| Formula | Space group | System | Theory | Remark | Magnetization M [μ_B/atom] |
|---|---|---|---|---|---|
| CrIrCo₂ | Cmcm, orthorhombic | (0 0 1) slab, 4.0 Å film | HSE03 | - | 1.92 |
| perovskite scandium chromite | - | (0 0 1) slab, 10.0 Å film | HISS | not the ground state | 0.60 |
| Rb₂RuI₆ | Fm3̄m, cubic | - | DFT-PBEsol | - | 0.22 |
| Pt₅NiCu₆ | Immm, orthorhombic | (0 0 1) slab, 11.4 Å film | DFT-HSE06 | - | 0.09 |
| Rh₂Co₃Ni | P3m1, trigonal | (112̄0) slab, 7.7 Å film | vdW-DF-cx | - | 1.07 |
| Sc₅IrIn₄ | P4/mmm, tetragonal | (1 1 0) slab, 4.5 Å film | DFT-r2SCAN | - | 0.00 |
| IrPt3Ni3 | R-3 | (10-11) surface, 11.0 Å film | DFT (LDA) | - | 0.37 |
| RbSmSe2 | R-3m | - | DFT-PBEsol | - | 1.25 |
| Co8Al | I4/mmm | (100) surface, 11.1 Å film | DFT-r2SCAN | - | 1.57 |
| CrCoPt2 | I4/mmm | - | PBEsol+SOC | not the ground state | 0.88 |
| Co₃PtCu₃ | R3m, rhombohedral | (112̄0) slab, 3.8 Å film | DFT-PBEsol | - | 0.83 |
| CrMnIrSi | F-43m | (110) surface, 4.1 Å film | DFT-HSE06 | - | 2.21 |
| WV2O6 | P42/mnm | (001) surface, 12.9 Å film | DFT-r2SCAN | - | 0.41 |
| ErPt | Pnma | (100) surface, 3.5 Å film | WC | - | 1.22 |
| VIr₂ | I4₁/amd, tetragonal | - | vdW-DF2 | - | 0.00 |
| TaRu3Co2Al4 | Amm2 | (010) surface, 6.3 Å film | DFT-r2SCAN | doubtful | 0.16 |
| MnFe₃Co | - | (010) thin film, about 8 Å thick (on the ordered crystal's own axes) | DFT-PBEsol | - | 2.11 |
| Mn₄Ir₂Rh₄Pt₂Al₃Ga | Fmm2, orthorhombic | - | DFT-PBEsol | - | 1.11 |
| Ti3Co2 | P4/mmm | (110) surface, 8.3 Å film | DFT-PBEsol | doubtful: two programs disagree under PBEsol | 0.00 |
| ScCo4Au | F-43m | - | DFT-PBEsol | - | 0.92 |
| NaCrSe₂ | R3m, rhombohedral | (112̄0) slab, 5.6 Å film | DFT-PBEsol | - | 0.75 |
| D019 Fe3Ga | P63/mmc | - | DFT-HSE06 | - | 2.01 |
| caesium manganese bromide | P6₃/mmc, hexagonal | (101̄0) slab, 13.1 Å film | DFT-HSE06 | not the ground state | 1.00 |
| Ti₃Au₄ | I4/mmm, tetragonal | (1 0 0) slab, 6.7 Å film | DFT-PBEsol | - | 0.12 |
| MnFe₃Co₃ | Fmm2, orthorhombic | - | DFT-r2SCAN | - | 2.46 |
| Co₅NiGa₆ | Cmmm, orthorhombic | (0 1 0) slab, 6.0 Å film | HISS | - | 0.74 |
| dicobalt germanide | Pnma, orthorhombic | - | SOGGA | - | 0.36 |
| InMnVF₆ | P312, trigonal | (112̄0) slab, 8.2 Å film | r²SCAN+rVV10 | - | 0.78 |
| Mn₂Ga₅ | P4/mbm, tetragonal | (1 0 0) slab, 8.7 Å film | DFT (LDA) | - | 0.66 |
| hexagonal Gd2O3 | P-3m1 | - | DFT-r2SCAN | - | 2.80 |
| CoPt₅ | Cmmm, orthorhombic | (0 1 0) slab, 17.4 Å film | DFT (LDA) | - | 0.52 |
| Mn5PtC2 | Immm | - | DFT-HSE06 | - | 2.37 |